We ran harmonic transition-state theory on RPBE//rev-vdW-DF2 on the reaction Ni(CH2CHCH2)(Cp)* → Ni(CH2CHCH)(Cp)* + H* on Ni/Si-terminated NiSi(010) (axes b < a < c) and found that its log10(k1/s⁻¹), forward step, T = 200 °C is 5.9, its log10(k1/s⁻¹), forward step, T = 300 °C is 7.2, its log10(k1/s⁻¹), forward step, T = 400 °C is 8.2 and its reactive sticking coefficient at 300 °C (log10) is -6.7.
When chlorine loss from adsorbed SiBrCl (SiBrCl* → SiBr* + Cl*) on the Mo/Si-terminated (110) slab of tetragonal MoSi2 is calculated with harmonic transition-state theory on rev-vdW-DF2 (remark: this method missed its lab check on barriers; the saddle is mainly another motion than the bond's breaking), the log10(k1/s⁻¹), forward step, T = 200 °C is 10.3, the log10(k1/s⁻¹), forward step, T = 300 °C is 10.7, the log10(k1/s⁻¹), forward step, T = 400 °C is 11.0 and the log10 of the reverse rate constant in s⁻¹ at 300 °C, per site at unit coverages is 7.7.
When the SiH2Cl–H bond-breaking step SiH3Cl* → SiH2Cl* + H* on Si-terminated CoSi2(111) with 1.8 PF3 nm⁻² preadsorbed (periodic surface cell of 1.12 square nanometres) is calculated with harmonic transition-state theory on RPBE//rev-vdW-DF2 (remark: the saddle is mainly another motion than the bond's breaking; DFT didn't follow the whole path; the reactant is unbound in this method, so this means little), the log10(k1/s⁻¹), forward step, T = 200 °C is 6.2, the log10(k1/s⁻¹), forward step, T = 300 °C is 7.3 and the log10(k1/s⁻¹), forward step, T = 400 °C is 8.1.
When RhCl(PF3)2* dissociation into RhCl(PF3)* and PF3* on Zn-precovered Rh(111) (15.9 Zn/nm²) (periodic surface cell of 1.57 square nanometres) is calculated with harmonic transition-state theory on r2SCAN+rVV10//rev-vdW-DF2 (remark: the same calculation in rev-vdW-DF2 missed its lab check on clean surfaces' barriers; it may split as it lands; no saddle was found on the path; the slab's lower magnetic state isn't used; may be too fast, as any rise to the separated fragments isn't counted), the log10(k1/s⁻¹), forward step, T = 200 °C is -1.1, the log10(k1/s⁻¹), forward step, T = 300 °C is 1.8 and the log10(k1/s⁻¹), forward step, T = 400 °C is 3.8.
We ran harmonic transition-state theory on r2SCAN+rVV10//rev-vdW-DF2 on dissociation of adsorbed cyclo[CCCCHCHCH] into cyclo[CCCCCHCH]* and H* on Si/Ti-terminated Ti5Si3(0001) (remark: the same calculation in rev-vdW-DF2 missed its lab check on barriers; run without spin, with rev-vdW-DF2's change with spin added; the program warned about an electronic state) and found that its log10(k1/s⁻¹), forward step, T = 200 °C is -11.1, its log10(k1/s⁻¹), forward step, T = 300 °C is -6.8, its log10(k1/s⁻¹), forward step, T = 400 °C is -3.7 and its log10 of the reverse rate constant in s⁻¹ at 300 °C, per site at unit coverages is -5.2.
When dissociation of adsorbed CH3Cl into CH3* and Cl* on Si-terminated Mo5Si3(110) is calculated with harmonic transition-state theory on optB88-vdW//rev-vdW-DF2 (remark: the same calculation in rev-vdW-DF2 missed its lab check on barriers), the log10(k1/s⁻¹), forward step, T = 200 °C is 11.2, the log10(k1/s⁻¹), forward step, T = 300 °C is 11.7, the log10(k1/s⁻¹), forward step, T = 400 °C is 12.1, the log10 of the reverse rate constant in s⁻¹ at 300 °C, per site at unit coverages is -4.8 and the reactive sticking coefficient at 300 °C (log10) is -0.6.
We ran harmonic transition-state theory on r2SCAN+rVV10//rev-vdW-DF2 on HI* → H* + I* bond scission on Al-terminated Al3Ti (110) pre-covered with 6.4 I nm⁻² (periodic surface cell of 1.4 square nanometres) (remark: the same calculation in rev-vdW-DF2 missed its lab check on clean surfaces' barriers; the layer has a lower arrangement that the search missed; may be too fast, as any rise to the separated fragments isn't counted) and found that its log10(k1/s⁻¹), forward step, T = 200 °C is 5.1, its log10(k1/s⁻¹), forward step, T = 300 °C is 6.4, its log10(k1/s⁻¹), forward step, T = 400 °C is 7.2 and its log10 of the reactive sticking probability at 300 °C, assuming no blocking by the layer is -6.0.
We ran harmonic transition-state theory on r2SCAN+rVV10//rev-vdW-DF2 on the elementary step MoOF4* → MoOF3* + F* on Al-covered Mo(110) with 14.3 preadsorbed Al atoms per nm² (periodic surface cell of 1.12 square nanometres) (remark: the same calculation in rev-vdW-DF2 missed its lab check on clean surfaces' barriers; an adsorbed state may be short-lived; it may split as it lands; may be too fast, as any rise to the separated fragments isn't counted) and found that its log10(k1/s⁻¹), forward step, T = 200 °C is 7.3, its log10(k1/s⁻¹), forward step, T = 300 °C is 8.3 and its log10(k1/s⁻¹), forward step, T = 400 °C is 9.0.